Calculated properties

HfSnW2O10 (hafnium tin tungsten oxide) in Cm | TM (remark: doubtful: it includes the strain energy of another functional's geometry) | ΔHf -2.22 eV per atom
TaCo5Al4 intermetallic in P4/mmm | PBEsol | ΔHf -0.55 eV per atom
MgInF5 in Immm | PET-MAD-S 1.6 (machine-learned potential) | ΔHf -3.18 eV per atom
Cd2Hg3Te5 (cadmium mercury telluride) in R3m | vdW-DF (remark: doubtful: it includes the strain energy of another functional's geometry) | ΔHf -0.26 eV per atom
CuAu-ordered copper aluminum sulfide | RPA@r²SCAN | ΔHf -1.10 eV per atom
Pb2HgTe3 (lead mercury telluride) in Immm | SCAN (remark: doubtful: it includes the strain energy of another functional's geometry) | ΔHf -0.22 eV per atom
ZrIrSi (zirconium iridium silicide) in Pnma | LDA (remark: doubtful: it includes the strain energy of another functional's geometry) | ΔHf -1.17 eV per atom
CsRbBi3 in Fmmm | PBEsol | ΔHf -0.29 eV per atom
WMoIr2Ru4 intermetallic in Amm2 | HSE06 (remark: doubtful: it includes the strain energy of another functional's geometry) | ΔHf -0.28 eV per atom
PbGe3Se2Te2 in Fmm2 | PET-OMat-S (machine-learned potential) | ΔHf -0.19 eV per atom
Lu2BiO2 (lutetium bismuth oxide) in I4/mmm | r2SCAN | ΔHf -2.88 eV per atom
Sc3Sn intermetallic in Pm-3m | OFR2 | ΔHf -0.43 eV per atom